First-principles data

Crystal	Space group	System	Theory	Result	observed
monoclinic Pb6SeTe5	C2/m	-	HSE06@PBE	computed E_g^dir 1.076 eV	-
cubic Ag3NO4	P-43n	-	DFT (PBEsol)	average volume per atom 12 A^3/atom	-
monoclinic indium germanate	-	at p = 3 GPa	DFT (r2SCAN)	computed VBM–CBM gap 2.8 eV	In2Ge2O7 (C2/m) at ambient pressure: band gap 4.43 eV
GaBAl4N6	Cm	-	PET-MAD-S 1.6 (machine-learned potential)	average volume per atom 10 A^3/atom	-